First-principles data

Calculations on a substitutional C impurity at the N site in AlGaNP (P3m1) (site fraction 1/9) with PBE (remark: doubtful) yield an energy of substitution of 1.49 eV.
With PBEsol, we obtain for a substitutional Pd impurity at the Ge site in ordered Si0.5Ge0.5O2 (Cmmm) (site fraction 1/4) (remark: doubtful: it includes the strain energy of another functional's geometry) an energy of substitution of 3.92 eV.
With WC, we obtain for a substitutional As impurity at the Si site (next to 4 Si) in Ge2Si5C (I-4) (site fraction 1/20) (remark: doubtful: it includes the strain energy of another functional's geometry) an energy of substitution of 0.11 eV.
Calculations on Ga substituting for Si (site 2 of 2) in coesite (SiO2) (C2/c) (1 in 8) with PBEsol yield an energy of substitution of 5.64 eV.
With PBEsol, we obtain for a substitutional Ge impurity at the In site (site 3 of 3) in ordered In1.5Ga0.5S3 (R3) (site fraction 1/9) an energy of substitution of 1.18 eV.
Calculations on a substitutional W impurity at the Mo site in MoNbS2Se2 (P3m1) (site fraction 1/4) with SCAN (remark: doubtful: it includes the strain energy of another functional's geometry) yield an energy of substitution of 0.41 eV.
Calculations on Ge substituting for Ga in GaNO4 (I-4) (1 in 4) with SevenNet-l3i5 (machine-learned potential) yield an energy of substitution of -0.27 eV.
Calculations on a substitutional Zn impurity at the Ga site in 2H β-GaSe (site fraction 1/16) with LDA (remark: doubtful: it includes the strain energy of another functional's geometry) yield an energy of substitution of 0.68 eV.
Calculations on a substitutional Zr impurity at the Ti site in AlTi2C MAX phase (P6_3/mmc) (site fraction 1/16) with PET-OMat-S (machine-learned potential) yield an energy of substitution of 0.38 eV.
Calculations on N substituting for P (site 2 of 2) in Ga5P2As3 (R3m) (1 in 8) with PBE (remark: doubtful: it includes the strain energy of another functional's geometry) yield an energy of substitution of 1.62 eV.
Calculations on a substitutional Se impurity at the F site in fluorite CaF2 (site fraction 1/16) with SevenNet-l3i5 (machine-learned potential) yield an energy of substitution of 7.25 eV.
With PBE, we obtain for a substitutional Ga impurity at the Hg site in ordered Cd0.5Hg0.5Te (R3m) (site fraction 1/7) (remark: doubtful) an energy of substitution of -0.13 eV.
With PBE, we obtain for Ta substituting for W in WMoO6 (P4mm) (under -1.5% of biaxial strain in the (001) plane, 1 in 4) (remark: doubtful) an energy of substitution of -0.49 eV.
With PET-MAD-S 1.6 (machine-learned potential), we obtain for a substitutional Hf impurity at the Nb site in ordered Ta0.5Nb0.5C (P-6m2) (site fraction 1/8) an energy of substitution of -0.57 eV.
Calculations on a substitutional Co impurity at the Ni site in Ni4Fe (C2/m) (site fraction 1/24) with PBE yield an energy of substitution of 0.05 eV.
Calculations on a substitutional S impurity at the C site (site 3 of 5) in Si6C5Ge (Cm) (site fraction 1/15) with LDA (remark: doubtful: it includes the strain energy of another functional's geometry) yield an energy of substitution of 0.96 eV.
Calculations on a substitutional Pb impurity at the In site in InSe (Pnnm) (site fraction 1/16) with PBEsol (remark: doubtful) yield an energy of substitution of 0.37 eV.
Calculations on Cd substituting for Sn in Ni3Sn (P63/mmc) (1 in 6) with PBEsol yield an energy of substitution of 1.19 eV.
Calculations on a substitutional P impurity at the Te site in ThGeTe (I4/mmm) (site fraction 1/10) with PET-MAD-S 1.6 (machine-learned potential) yield an energy of substitution of 0.85 eV.
With PBE, we obtain for Cu substituting for Mn in KMn2As2 (I4/mmm) (1 in 10) an energy of substitution of 0.39 eV.
Calculations on a substitutional Zr impurity at the Ti site (next to 3 Ge and 7 Si) in ordered TiGe0.5Si1.5 (C2) (site fraction 1/12) with PBE yield an energy of substitution of 0.12 eV.
Calculations on a substitutional As impurity at the S site (site 7 of 7) in ordered SnS1.75Se0.25 (Pm) (site fraction 1/14) with PBE+D3(BJ) yield an energy of substitution of 1.91 eV.
With PET-OMat-S (machine-learned potential), we obtain for Si substituting for Ga in CuZn2GaS4 (I-42m) (1 in 4) an energy of substitution of 1.26 eV.
Calculations on a substitutional As impurity at the Sn site in ordered Si0.5Ge0.25Sn0.25 (R3m) (site fraction 1/7) with PBEsol (remark: doubtful) yield an energy of substitution of -0.03 eV.
With vdW-DF-C09, we obtain for a substitutional Bi impurity at the Mo site in 2H-MoSe2 (site fraction 1/8) (remark: doubtful: it includes the strain energy of another functional's geometry) an energy of substitution of 5.15 eV.
With PBE, we obtain for a substitutional Pd impurity at the Ti site in TiO2 (Pnma) (site fraction 1/8) an energy of substitution of 10.06 eV.
With PBE, we obtain for Sn substituting for As in Al4P2AsSb (Pm) (1 in 4) an energy of substitution of 2.05 eV.
Calculations on a substitutional As impurity at the Si site (site 9 of 9) in CSi3 (Pm) (site fraction 1/18) with MACE-MPA-0 (machine-learned potential) yield an energy of substitution of 1.11 eV.
Calculations on a substitutional Bi impurity at the Ge site (site 1 of 2) in Ge2SbAuTe5 (P3m1) (site fraction 1/8) with r²SCAN (remark: doubtful: it includes the strain energy of another functional's geometry) yield an energy of substitution of -0.35 eV.
Calculations on Cu substituting for Au (next to 6 In and 3 La) in LaAuIn (P-62m) (1 in 9) with SevenNet-0 (machine-learned potential) yield an energy of substitution of 1.02 eV.
With PBEsol, we obtain for a substitutional Bi impurity at the Ge site (next to 4 Si) in SnSi2Ge3 (P3m1) (site fraction 1/12) (remark: doubtful: it includes the strain energy of another functional's geometry) an energy of substitution of 1.12 eV.
With PET-MAD-S 1.6 (machine-learned potential), we obtain for a substitutional Hf impurity at the Y site (site 1 of 2) in AlSc2Y2N5 (R3m) (site fraction 1/6) an energy of substitution of -0.99 eV.